DFT results

| compound | symmetry | functional | remark | highest Γ-point phonon frequency [1/cm] |
|---|---|---|---|---|
| BaSrMgAs2 | Cmc21 | r2SCAN | without LO-TO splitting | 270 |